* hexagonal TiNb2AlC2 (P6_3/mmc, No. 194): PBEsol V/N 12.8 Å³/atom
* trigonal Fe2In (P-3m1, No. 164), constrained to the Fe2Al lattice: rMGGAC DOS within ~0.2 eV of E_F 0.291 states/eV per atom, mean Fermi speed 7.070 10⁵ m/s, spin polarization near the Fermi level 14.33 %, highest spin moment of any atom 2.575 Bohr magnetons
* orthorhombic Mg2Zn3O5 (Imm2, No. 44), under biaxial strain of -4.5% in the (001) plane: r2SCAN unit-cell edge length a 3.091 Å, cell parameter along the b axis 15.43 Å, length of lattice vector c 4.813 Å, theoretical density 4.699 g/cm3, mean NN distance 1.949 Å, minimum first-shell coordination distance d_min of Mg 1.941 Å
* orthorhombic Li3Ag2Cu (Amm2, No. 38): MACE-MPA-0 (machine-learned potential) V/N 15.8 Å³/atom
* Pd2AuCuSn4 (P-3m1), on the lattice of Co2AuCuSn4: PBEsol K_0 176 GPa
* orthorhombic Ag7Sn (Fmmm, No. 69): PET-OMAD-S (machine-learned potential) K_0 101 GPa
* cubic RbKHgTe (F-43m, No. 216): optB88-vdW (remark: without LO-TO splitting) highest-frequency Γ mode without LO–TO splitting 106 cm⁻¹
* monoclinic C2H7ClN4O5 (P2_1/c, No. 14): DD-RSH-CAM calculated band gap 9.49 eV